{"compound": "low-cristobalite SiO2(101) surface with 4.9 F per 100 Å²", "system": "etch step (*O)2SiF2 + HF(g) → (*O)SiF3 + *OH (HF breaking the Si-O back bond; once the site has reacted with 1 HF), in-plane cell area of 1.63 nm²", "method": "r2SCAN+rVV10", "remark": "charges from the smooth valence density", "Bader charge of the reacting Si atom at the transition state [e]": 3.28, "Bader charge of the reacting O atom at the transition state [e]": -1.55, "Bader charge of the reacting F atom at the transition state [e]": -0.79, "Bader charge of the reacting H atom at the transition state [e]": 0.70}